- tetragonal RhScGe [P4/nmm]: r2SCAN abs. cross section per particle volume (small sphere in water, 400–700 nm) 13 μm²/μm³, abs. cross section per particle volume (small sphere in water, 700–1350 nm) 6.9 μm²/μm³
- orthorhombic AlZn3Hf2 [Fmmm]: r2SCAN abs. cross section per particle volume (small sphere in water, 400–700 nm) 15 μm²/μm³, abs. cross section per particle volume (small sphere in water, 700–1350 nm) 6.0 μm²/μm³